DFT results

## Co₆NbTi (Fm3̄m, no. 225), Hf-for-Ti substitution (HfTi), 1 in 4
AM05 results
average DOS within approximately ±0.4 eV of the Fermi level: 1.318 states/eV per atom

## Ni₂ZrGe₃ (I4/mmm, no. 139), Bi-for-Ge substitution (BiGe) (5-fold site), 1 in 12
vdW-DF3-opt2 results
average DOS within approximately ±0.4 eV of the Fermi level: 0.444 states/eV per atom

## InPd₆Mn (P4/mmm, no. 123), Tl-for-In substitution (TlIn), 1 in 4
GGA-PBEsol results
average DOS within approximately ±0.4 eV of the Fermi level: 0.852 states/eV per atom
spin polarisation of the electronic states near the Fermi level: 7.99 %
net μ_spin per cell: 16.89 μB
highest spin moment of any atom: 3.831 μB

## 2H-TaS₂
HSE06+D3(BJ) results
average DOS within approximately ±0.4 eV of the Fermi level: 0.526 states/eV per atom

## Ta₃B₄ (Immm, no. 71), In-for-Ta substitution (InTa) (7-fold site), 6.67% In
HISS results
average DOS within approximately ±0.4 eV of the Fermi level: 0.197 states/eV per atom

## In₅MnLa (P4/mmm, no. 123), Cd-for-In substitution (CdIn) (12-fold site), 1 in 20
HSE results
average DOS within approximately ±0.4 eV of the Fermi level: 0.400 states/eV per atom
spin polarisation of the electronic states near the Fermi level: -7.36 %
net μ_spin per cell: 15.14 μB
highest spin moment of any atom: 4.124 μB

## BaIrRhCu (R3m), Ru substituting for Ir, 1 in 8
GGA-PBEsol results
average DOS within approximately ±0.4 eV of the Fermi level: 0.867 states/eV per atom
spin polarisation of the electronic states near the Fermi level: -5.26 %
highest spin moment of any atom: 0.863 μB

## Ag11CuSn3Sb (Pmm2)
HSE results
average DOS within approximately ±0.4 eV of the Fermi level: 0.228 states/eV per atom

## PtRhIr₂ (P4/mmm, no. 123), neutral antisite Rh on the Ir sublattice (RhIr), 32-atom cell
BEEF-vdW results
average DOS within approximately ±0.4 eV of the Fermi level: 1.362 states/eV per atom

## VTi₂Zr₂N₅ (R3m, no. 160), S-for-N substitution (S_N) (next to 3 V and 3 Zr), 1 in 20
r²SCAN results
average DOS within approximately ±0.4 eV of the Fermi level: 0.379 states/eV per atom

## phi-AgIn2 (I4/mcm), Au substituting for In, 1 in 16
GGA-PBEsol results
average DOS within approximately ±0.4 eV of the Fermi level: 0.370 states/eV per atom

## face-centered cubic Pd
HISS results
average DOS within approximately ±0.4 eV of the Fermi level: 1.314 states/eV per atom

## Ru₂LaSb₂ (P4/nmm, no. 129), neutral Ru vacancy (VRu) (5-fold site), 30-atom cell
HSE12s results
average DOS within approximately ±0.4 eV of the Fermi level: 0.454 states/eV per atom

## Bi₂La₈As₃PTe₂ (C2/m, no. 12)
HSE12s results
average DOS within approximately ±0.4 eV of the Fermi level: 0.281 states/eV per atom
mixing energy relative to La₄BiAs₂Te and La₄BiP₂Te in the P2/m structure: 0.550 meV atom⁻¹

## Ga₂Zn₂Y (I4/mmm, no. 139), La-for-Y substitution (LaY), 20% La
HSE results
remark: doubtful: differences from other cells or methods may come from unequal k-meshes, smearings or other settings
average DOS within approximately ±0.4 eV of the Fermi level: 0.229 states/eV per atom

## Cd₄Pt₂Ba (P4₂/mnm, no. 136)
MS-PBEl results
average DOS within approximately ±0.4 eV of the Fermi level: 0.339 states/eV per atom

## SnCuCa (P31m, no. 157)
optPBE-vdW results
average DOS within approximately ±0.4 eV of the Fermi level: 0.474 states/eV per atom

## TaPdCu4 (F-43m), Pt substituting for Pd, 1 in 4
r2SCAN+SOC results
average DOS within approximately ±0.4 eV of the Fermi level: 0.439 states/eV per atom

## NiPdCo₄Fe₆ (P4mm, no. 99), Mn-for-Co substitution (MnCo) (next to 5 Co and 8 Fe), 12.5% Mn
r²SCAN results
average DOS within approximately ±0.4 eV of the Fermi level: 0.654 states/eV per atom
spin polarisation of the electronic states near the Fermi level: -57.61 %
net μ_spin per cell: 52.54 μB
highest spin moment of any atom: 3.093 μB

## W₄TiSi₁₀ (I4/mmm, no. 139), Al-for-Si substitution (AlSi) (site 5 of 5), 10% Al
rev-vdW-DF2 results
average DOS within approximately ±0.4 eV of the Fermi level: 0.300 states/eV per atom

## IrBa₂O₄ (I4/mmm, no. 139), In-for-Ir substitution (InIr), 1 in 5
r²SCAN results
average DOS within approximately ±0.4 eV of the Fermi level: 0.418 states/eV per atom

## WNbS₄ (P1, no. 1), neutral W vacancy (VW), 36-atom cell
r²SCAN results
average DOS within approximately ±0.4 eV of the Fermi level: 0.499 states/eV per atom

## Sc₈As₃Te₃Se (R3̄m, no. 166)
DFT-LDA results
average DOS within approximately ±0.4 eV of the Fermi level: 0.574 states/eV per atom

## Nb6RuIn (Pm-3), neutral Ru vacancy, 32-atom cell
MS-B86bl results
average DOS within approximately ±0.4 eV of the Fermi level: 0.903 states/eV per atom